{"compound": "amorphous 4:1:1 indium-gallium-zinc oxide", "system": "O atom (bonded to 1 In, 1 Ga and 1 Zn; to 2 In, 1 Ga and 1 Zn without the defect; 3.11 Å from the defect) at an O vacancy holding one H (charge +1; as H on metal; the missing O was bonded to 2 In, 1 Ga and 1 Zn; nearest metals In at 2.1 Å, Ga at 2.1 Å, In at 2.2 Å, Zn at 2.4 Å and Zn at 3.4 Å)", "method": "DFT (r2SCAN)", "remark": "not checked against measurements; a learned potential made the glass; without the cell's charged background, about 0.2 eV higher per unit of positive charge; with the core hole its sign may differ", "initial-state O 1s binding-energy shift (relative to its element's mean in the defect-free film) [eV]": -0.10, "initial-state O 1s binding-energy shift (relative to the same atom without the defect) [eV]": 0.11}
{"compound": "Si(001)-(2×1) surface terminated with hydrogen except at the reaction site", "system": "band of the bend of GeH bonded to Ge and two Si (2 modes per cell) at the reacting site after the step NH3(g) → NH2* + H* (at the two atoms of one dimer (bare Ge and bare Ge)), cell area 2.4 nm²", "method": "r2SCAN+rVV10", "remark": "not checked against measurements; this method's intensities are noisy on Si and Ge, and weak ones by twofold or more; the product may have lower forms", "infrared intensity (per cell, field normal to the surface) [km/mol]": 7.2}
{"compound": "a-SiO₂ (4.1 OH/nm²)", "system": "band of the Si-O stretch of OH bonded to Si (mixed with the bend of OH bonded to Si; motion of the slab's own bonds; the higher in wavenumber of 2 such; one mode per cell) at the reacting site after the step O-H* + SiH3(NiPr2) → O-SiH3* + HNiPr2, cell area 1.5 nm²", "method": "rev-vdW-DF2", "remark": "not checked against measurements; one small patch, and a learned potential made the glass; the product may have lower forms", "infrared intensity (per cell, field normal to the surface) [km/mol]": 3.3}
{"compound": "Ge (Fd-3m) with Te on 3.12% of the Ge sites (1.4×10²¹ cm⁻³)", "system": "periodic array of neutral dopants, at the undoped r2SCAN lattice, no spin-orbit coupling, conduction band edge taken at L", "method": "TASK on r2SCAN geometries", "remark": "not checked against measurements; the sampled k-points may miss some valleys", "Fermi level above the conduction band edge (undoped host with as many electrons in jellium) [eV]": 0.705}
{"compound": "gas-phase reaction GeH3Et → GeH3 + Et", "method": "ωB97M-V//PBE0-D3(BJ)", "bond dissociation enthalpy at 298 K [kJ/mol]": 308.0, "Gibbs energy of reaction at 298 K and 1 bar [kJ/mol]": 256, "Gibbs energy of reaction at 500 K and 1 bar [kJ/mol]": 221, "Gibbs energy of reaction at 700 K and 1 bar [kJ/mol]": 186}
{"compound": "reaction Ru(cymene)(tmm)* + O* → Ru(cymene)* + CH2C(CH2)CH2O* on Ru(0001) precovered with 7.5 O per nm²", "system": "1.59 nm² cell, cymene: p-cymene, tmm: trimethylenemethane", "method": "rev-vdW-DF2", "remark": "this method missed its lab check on clean surfaces' barriers; only an estimate, as no saddle converged", "activation barrier from the separately adsorbed reactants [eV]": 0.72}
{"compound": "Al(C2H5)Cp adsorbed on Al-terminated γ-TiAl(110)", "method": "r2SCAN+rVV10//rev-vdW-DF2", "remark": "the same calculation in rev-vdW-DF2 missed its lab check; some starts fell apart, so it may be short-lived; the slab's lower magnetic state isn't used", "formation energy (against Al(s), CH4(g) and H2(g)) [eV]": 6.75}
{"compound": "gaseous Zr(NHMe)4", "system": "name: tetrakis(methylamido)zirconium", "method": "ωB97M-V//ωB97X-D3(BJ)", "N 2p share of the orbital emptied by vertical ionization [%]": 82, "H 1s share of the orbital emptied by vertical ionization [%]": 10, "Zr 4d share of the orbital emptied by vertical ionization [%]": 4, "root-mean-square radius of the orbital emptied by vertical ionization [Å]": 2.0}
{"compound": "fragmentation of a free SrF molecule into Sr⁺ + F⁻ by inelastic electron scattering", "method": "ωB97M-V//ωB97X-D3(BJ)", "remark": "not checked against measurements", "thermochemical threshold energy at 0 K [eV]": 7.82}
{"compound": "CsCl-type AlRu", "system": "Si-on-Ru substitution", "method": "DFT (r2SCAN)", "remark": "not checked against measurements", "isotropic principal value of the elastic dipole (positive if it expands the crystal) [eV]": 1.6}
{"compound": "gaseous SiF(NCO)⁻", "system": "doublet, anion of: fluoro(isocyanato)silicon", "method": "ωB97X-D3(BJ)", "Si-F distance [Å]": 1.682, "Si-N distance [Å]": 1.836, "F-Si-N angle [degrees]": 96}
{"compound": "freestanding anatase (I41/amd) TiO₂ (101) slab with 4 cation layers", "system": "cell: 2×1, cell area: 39 Å², NH₃ uptake: 2 per face per cell", "method": "r2SCAN+rVV10", "remark": "not checked against measurements", "spacing between cation layers 1 and 2 (counted from the surface, mean of both faces) [Å]": 3.523, "spacing between cation layers 2 and 3 (counted from the surface, mean of both faces) [Å]": 3.497}